DFT results

Formula  Symmetry  Case  Functional  Remark  Result
quartz (silica)  P3<sub>2</sub>21  P<sub>Si</sub>–B<sub>Si</sub> complex, charge -1, spin 1/2, about C1 symmetry, nucleus: O with 1 B at 1.46 Å and 1 Si at 1.59 Å, 3.82 Å from the atom with the most spin  HSE06 hybrid DFT  this charge is never the stable one  isotropic hyperfine interaction with the oxygen-17 nucleus -6.16 MHz; anisotropic part b of the ¹⁷O hyperfine interaction (A∥ = a<sub>iso</sub> + 2b) -2.29 MHz; ¹⁷O quadrupole coupling constant -5.89 MHz; asymmetry parameter of the electric-field-gradient (EFG) tensor 0.30; Voronoi spin population of the atom 0.013 electrons; s contribution to the site's PAW-sphere spin magnetisation 0.001 electrons
monoclinic ZrO2  P21/c  Cu on Zr's site, charge +1, spin 1, about C1 symmetry, nucleus: O with 2 Zr at 2.07 to 2.10 Å and 1 O at 2.30 Å, 2.72 Å from the atom with the most spin  HSE06 hybrid DFT  a lower, rearranged state exists  isotropic hyperfine interaction with the oxygen-17 nucleus -23.0 MHz; anisotropic part b of the ¹⁷O hyperfine interaction (A∥ = a<sub>iso</sub> + 2b) -57.4 MHz; ¹⁷O quadrupole coupling constant -12.4 MHz; asymmetry parameter of the electric-field-gradient (EFG) tensor 0.27; Voronoi spin population of the atom 0.747 electrons; s contribution to the site's PAW-sphere spin magnetisation 0.011 electrons
sapphire (alumina)  -  P<sub>Al</sub> defect, charge +1, spin 1/2, about C3 symmetry, nucleus: O with 3 Al at 1.81 to 1.94 Å, 2.23 Å from the atom with the most spin, mean of 3 alike  HSE06 hybrid DFT  this charge is never the stable one  isotropic hyperfine interaction with the oxygen-17 nucleus -69.8 MHz; anisotropic part b of the ¹⁷O hyperfine interaction (A∥ = a<sub>iso</sub> + 2b) -17.3 MHz; ¹⁷O quadrupole coupling constant 2.17 MHz; asymmetry parameter of the electric-field-gradient (EFG) tensor 0.59; Voronoi spin population of the atom 0.105 electrons; s contribution to the site's PAW-sphere spin magnetisation 0.008 electrons
monoclinic HfO2  P21/c  interstitial Mo, charge +2, spin 1, about Ci symmetry, nucleus: O with 1 Mo at 2.05 Å and 3 Hf at 2.16 to 2.20 Å, 2.05 Å from the atom with the most spin, mean of 2 alike  HSE06 hybrid DFT  the ground state is unsure  isotropic hyperfine interaction with the oxygen-17 nucleus -1.76 MHz; anisotropic part b of the ¹⁷O hyperfine interaction (A∥ = a<sub>iso</sub> + 2b) 3.49 MHz; ¹⁷O quadrupole coupling constant 2.22 MHz; asymmetry parameter of the electric-field-gradient (EFG) tensor 0.52; Voronoi spin population of the atom 0.097 electrons; s contribution to the site's PAW-sphere spin magnetisation 0.001 electrons
B4 zinc oxide  -  As<sub>Zn</sub> defect, charge +2, spin 1/2, about C3v symmetry, nucleus: O with 1 As at 1.79 Å and 3 Zn at 2.16 Å, 1.79 Å from the atom with the most spin  DD-PBE0 on HSE06 geometries  this charge is never the stable one  isotropic hyperfine interaction with the oxygen-17 nucleus -78.1 MHz; anisotropic part b of the ¹⁷O hyperfine interaction (A∥ = a<sub>iso</sub> + 2b) -11.4 MHz; ¹⁷O quadrupole coupling constant -6.27 MHz; Voronoi spin population of the atom 0.065 electrons
beta-gallium oxide  C2/m  H<sub>i</sub>–Mg<sub>Ga</sub> complex, charge +1, spin 1/2, on the Ga site with 6 O at a mean 2.00 Å, about C1 symmetry, nucleus: O with 3 Ga at 1.85 to 1.93 Å, 2.77 Å from the atom with the most spin  HSE06 hybrid DFT  -  isotropic hyperfine interaction with the oxygen-17 nucleus -4.29 MHz; anisotropic part b of the ¹⁷O hyperfine interaction (A∥ = a<sub>iso</sub> + 2b) -5.48 MHz; ¹⁷O quadrupole coupling constant 6.68 MHz; asymmetry parameter of the electric-field-gradient (EFG) tensor 0.11; Voronoi spin population of the atom 0.028 electrons; s contribution to the site's PAW-sphere spin magnetisation 0.001 electrons
IGZO  P2/m  O<sub>i</sub>–Al<sub>Zn</sub> complex, Ga and Zn ordered in rows, charge 0, spin 1/2, about C1 symmetry, nucleus: O with 2 Ga at 1.83 to 1.88 Å and 2 Zn at 2.05 to 2.25 Å, 2.49 Å from the atom with the most spin  HSE06 hybrid DFT  this charge is never the stable one  isotropic hyperfine interaction with the oxygen-17 nucleus -18.8 MHz; anisotropic part b of the ¹⁷O hyperfine interaction (A∥ = a<sub>iso</sub> + 2b) -4.46 MHz; ¹⁷O quadrupole coupling constant 4.13 MHz; asymmetry parameter of the electric-field-gradient (EFG) tensor 0.13; Voronoi spin population of the atom 0.025 electrons; s contribution to the site's PAW-sphere spin magnetisation 0.002 electrons
ordered Hf<sub>0.5</sub>Zr<sub>0.5</sub>O<sub>2</sub>  Pc  N<sub>O</sub> defect, polar orthorhombic phase, Hf and Zr in alternate (001) planes, charge +2, spin 1/2, on the O site with 2 Hf and 1 Zr at a mean 2.11 Å, about C1 symmetry, nucleus: O with 2 Zr at 2.05 to 2.16 Å and 1 Hf at 2.10 Å, 2.57 Å from the atom with the most spin  r²SCAN on HSE06 geometries  in a test radical the isotropic part was over 25% off the all-electron value  isotropic hyperfine interaction with the oxygen-17 nucleus -12.0 MHz; anisotropic part b of the ¹⁷O hyperfine interaction (A∥ = a<sub>iso</sub> + 2b) -6.39 MHz